Simulation summary

r2SCAN+rVV10 with independent particles and HSE06's gap, where absorption reaches 1 per μm run on SiC (space group #166) (remark: by direct transitions alone, 0.33 eV above the indirect gap) finished: absorption onset (α = 1 μm⁻¹) = 2.11 eV
r2SCAN+rVV10 with independent particles and HSE06's gap, where absorption reaches 1 per μm run on SiP2OF2 (space group P1), gap: HSE06, wavelength: 589, thickness: 500 finished: absorption onset (α = 1 μm⁻¹) = 1.54 eV
r2SCAN with independent particles and HSE06's gap, where absorption reaches 1 per μm run on Zn6Ge3Se5S7 (space group #1) finished: absorption onset (α = 1 μm⁻¹) = 2.53 eV
r2SCAN+rVV10 with independent particles and r2SCAN+rVV10's gap, where absorption reaches 1 per μm run on MgNaN (space group #129) (remark: by direct transitions alone, 0.07 eV above the indirect gap) finished: absorption onset (α = 1 μm⁻¹) = 1.48 eV